First-principles data

Formula	Space group	Theory	Remark	Result
ordered Al0.5Ga0.5Sb	Cm	GGA-PBEsol	doubtful: the gap is so narrow that the bands may be inverted	orientationally averaged effective hole mass (harmonic average) 0.094 m₀
OsRuFe6C8	R3	PET-OMat-S (machine-learned potential)	-	volume per atom 8.9 Å3/atom